Calculated properties

Zr2CrCo3 (R-3m) | r2SCAN + spin-orbit coupling | MCA constant 1.32 MJ/m³ | magnetic anisotropy energy (MAE) 0.18 meV per magnetic atom | anisotropy field 5.0 T | magnetic hardness parameter κ 1.93 | upper bound on (BH)_max 89 kJ/m³ | spin magnetization μ₀M 0.67 T
SrPd4F12 (Im-3) | r²SCAN | electric field gradient (EFG) V_zz at strontium nuclei 3.01 ×10²¹ V/m² | asymmetry parameter η of the Sr EFG tensor 0.95 | unsigned quadrupole coupling constant (QCC) of Sr 22.2 MHz | highest Sr NQR frequency 3.41 MHz | electric field gradient (EFG) V_zz at fluorine nuclei 20.8 ×10²¹ V/m² | asymmetry parameter η of the F EFG tensor 0.13
Gd3Co2Ge4 (C2/m) | r²SCAN | occupation n_4s per Ge atom 1.4 | barycentre of the filled part of the Ge 4s band referenced to the Fermi energy -8.87 eV | occupation n_4p per Ge atom 2.9 | barycentre of the filled part of the Ge 4p band referenced to the Fermi energy -2.92 eV
TlCeCuSe3 (Cmcm) | HSE06 | calculated band-gap energy 1.26 eV